Calculated properties

compound  symmetry  method  remark  result
Sc2OCl3  C2/m  r²SCAN+rVV10  -  E<sub>f</sub> -2.8 eV atom⁻¹
Ga2 Pd1 Sr3  Pnma  r²SCAN  -  E<sub>f</sub> -0.5 eV atom⁻¹
Nb1 Rh2 V1  P4/mmm  r²SCAN  -  n(Nb 4d) per atom summed over filled states 4.2; occupied Nb 4d band centre relative to E<sub>F</sub> -2.47 eV; n(V 3d) per atom summed over filled states 3.8; occupied V 3d band centre relative to E<sub>F</sub> -2.40 eV; n(Rh 4d) per atom summed over filled states 8.2; occupied Rh 4d band centre relative to E<sub>F</sub> -3.30 eV
Co1 Fe1 Sc1 Zr1  F-43m  r²SCAN  -  volume-normalized absorption cross section of a small nanosphere in water (400–700 nm) 12 μm²/μm³; volume-normalized absorption cross section of a small nanosphere in water (700–1350 nm) 3.9 μm²/μm³
Ag1 Pt1 Y1  Cmcm  r²SCAN  -  bulk modulus B 110 GPa
At2 Br3 Fr6  C2/m  r²SCAN+rVV10  -  net spin moment 0.1 μ_B/atom
Tl6UO12  R-3  r²SCAN  -  volume 14 A^3/atom
Au2 Ga2 Sr1 Y1  P-3m1  r²SCAN  -  11 component of the elastic stiffness tensor in Voigt notation 152 GPa; 12 component of the elastic stiffness tensor in Voigt notation 54.7 GPa; 13 component of the elastic stiffness tensor in Voigt notation 37.7 GPa; 33 component of the elastic stiffness tensor in Voigt notation 84.5 GPa; 44 component of the elastic stiffness tensor in Voigt notation 27.5 GPa; 14 component of the elastic stiffness tensor in Voigt notation 3.8 GPa
Bi5 Se1 Sr8  I-4  r²SCAN+rVV10  metallic, and in good metals electrons carry most of the heat  Pugh ratio (K/G) 1.94; v<sub>l</sub> 3.04 km s⁻¹; shear sound velocity 1.68 km s⁻¹; average sound velocity 1.87 km s⁻¹; Debye characteristic temperature 169 K; minimum lattice contribution to the thermal conductivity 0.33 W/mK
YAu4Si2  Cmmm  r²SCAN  -  unscreened Drude plasma energy 5.62 eV; lowest of the three principal unscreened plasma energies 5.18 eV; ħω of the lowest plasmon 13.42 eV; negative of the ratio of the real to the imaginary part of the permittivity at 633 nm 0.19; solar absorptance α<sub>s</sub> (opaque) 37 %; luminous transmittance of a 10 nm thick film 28 %
F3 Fr1 K2  P-3m1  r²SCAN shifted to the HSE06 gap  -  direct-transition absorption onset at α = 1 × 10⁴ cm⁻¹ 7.31 eV; calculated excess of the optical onset over the energy gap 0.19 eV; direct-transition absorption onset at α = 10 × 10⁴ cm⁻¹ 8.32 eV; coefficient of direct absorption for 589 nm light 0.00 per μm; η<sub>max</sub> of an ideal 0.5 μm thick solar cell (direct transitions only) 0.0 %
Ag2CdSnSe4  I-42m  r²SCAN+rVV10  -  splitting of the top two valence bands 0.00 eV
Cl8 H2 Rb1 V1  P-1  r²SCAN+rVV10  -  electron effective mass m* 7.50 m_e
Pt9 Sc2 Zn1  P4/mmm  r²SCAN  -  avg. Bader charge (Sc) 1.72 e; avg. Bader charge (Pt) -0.47 e; avg. Bader charge (Zn) 0.78 e
Ag1 Al1 Ca1  Imma  r²SCAN  -  E<sub>f</sub> -0.3 eV atom⁻¹
Nb1 S4 Se2 V2  P3m1  r²SCAN+rVV10  -  mean Bader basin volume V<sub>Bader</sub> of Nb 13.2 Å³; mean Bader basin volume V<sub>Bader</sub> of V 9.2 Å³; mean Bader basin volume V<sub>Bader</sub> of Se 25.7 Å³; mean Bader basin volume V<sub>Bader</sub> of S 23.9 Å³
Ag1 Al1 Cr4 Se8  F-43m  r²SCAN  -  valence band edge splitting ΔE<sub>v</sub> between spin channels 0.03 eV; fully spin-polarised energy range at the bottom of the conduction band 0.03 eV
RbCuPS4  I4/mcm  r²SCAN+rVV10  -  energy above the convex hull 30 meV/atom; E<sub>coh</sub> 3.62 eV atom⁻¹; D<sub>calc</sub> 2.59 g/cm³
Ca2Zn2Sn3  Cmcm  r²SCAN  -  resistivity–mean free path product along the worst axis 58.9 ×10⁻¹⁶ Ω m²
Sr1 Te4 Y2  Cmcm  r²SCAN+rVV10  -  rate of change of the band gap with pressure -78.2 meV/GPa; calculated ∂E<sub>g</sub>/∂(ln V) 3.53 eV; calculated direct-gap volume deformation potential a<sub>V</sub> 1.57 eV; bulk modulus under hydrostatic loading 45.1 GPa
Co2 In2 O7  I4<sub>1</sub>/amd  r²SCAN+U  -  n(Co 3d) per atom summed over filled states 6.9; band center ε_3d − E<sub>VBM</sub> of occupied Co states -3.50 eV; n(In 5s) per atom summed over filled states 0.5; band center ε_5s − E<sub>VBM</sub> of occupied In states -5.38 eV; n(In 5p) per atom summed over filled states 0.7; band center ε_5p − E<sub>VBM</sub> of occupied In states -3.76 eV
Al2 Fe6 Y3  Im-3m  r²SCAN  -  ω<sub>p</sub> 2.01 eV; RMS Fermi velocity 2.06 ×10⁵ m/s; interconnect figure of merit ρλ 33.0 ×10⁻¹⁶ Ω m²; transport spin polarization 56 %
Al2 Ba2 Zn15  R-3m  r²SCAN  -  electric field gradient (EFG) V<sub>zz</sub> at barium nuclei 1.00 ×10²¹ V/m²; Ba quadrupolar asymmetry parameter η<sub>Q</sub> 0.00; size of the Ba NMR quadrupolar coupling C<sub>Q</sub> 5.71 MHz; highest Ba NQR frequency 2.85 MHz; electric field gradient (EFG) V<sub>zz</sub> at aluminum nuclei -1.69 ×10²¹ V/m²; Al quadrupolar asymmetry parameter η<sub>Q</sub> 0.00
K2 Np1 Se3  C2/m  r²SCAN+rVV10  -  energy above the convex hull 0.0 meV/atom; E<sub>coh</sub> 4.11 eV atom⁻¹; D<sub>calc</sub> 5.03 g/cm³; formation energy with SOC -1.629 eV atom⁻¹
Ac2 Br2 Cd1 N2  C2/m  r²SCAN+rVV10  -  electron DOS mass m<sub>de</sub> 0.39 m_e; N<sub>c</sub> at 300 K 6.1e+18 cm^-3; energy distance from the lowest conduction band to the next 0.73 eV; hole effective mass m<sub>p</sub>* 2.3 m_e; hole DOS mass m<sub>dh</sub> 8.2 m_e; effective density of states for holes at T = 300 K 5.9e+20 cm^-3
Cu1 Fe1 V1  Cmcm  r²SCAN  -  volume 12 A^3/atom
Y4BiS2  Cmcm  r²SCAN+rVV10  -  density of states at the Fermi level with spin-orbit coupling 0.31 per eV per atom
Y2Pd2Al  Immm  r²SCAN  -  electric field gradient (EFG) V<sub>zz</sub> at aluminum nuclei 1.61 ×10²¹ V/m²; Al quadrupolar asymmetry parameter η<sub>Q</sub> 0.91; size of the Al NMR quadrupolar coupling C<sub>Q</sub> 5.69 MHz; highest Al NQR frequency 1.53 MHz
Mo9 Ta1  P2<sub>1</sub>/m  r²SCAN  -  density of states at the Fermi level with spin-orbit coupling 0.53 per eV per atom
Co1 Ti1 V2  Immm  r²SCAN  -  unscreened Drude plasma energy 4.67 eV; lowest of the three principal unscreened plasma energies 3.98 eV; ħω of the lowest plasmon 10.20 eV; solar absorptance α<sub>s</sub> (opaque) 39 %; luminous transmittance of a 10 nm thick film 15 %; width of the hyperbolic region 0.00 eV
Li6BiSb  R-3m  r²SCAN  -  electric field gradient (EFG) V<sub>zz</sub> at bismuth nuclei 1.47 ×10²¹ V/m²; Bi quadrupolar asymmetry parameter η<sub>Q</sub> 0.00; size of the Bi NMR quadrupolar coupling C<sub>Q</sub> 15.0 MHz; highest Bi NQR frequency 2.49 MHz; electric field gradient (EFG) V<sub>zz</sub> at antimony nuclei -0.71 ×10²¹ V/m²; Sb quadrupolar asymmetry parameter η<sub>Q</sub> 0.00
Gd1 Se3 Yb1  Cmcm  r²SCAN+rVV10  -  calculated band gap 0.0 eV